Calculated properties

Mg3ZnTe4 (R-3m) | r²SCAN | E_form: -0.8 eV per atom
cubic Ca2TiGeO6 (Fm-3m, #225) | GGA-PBEsol | E_form: -2.8 eV per atom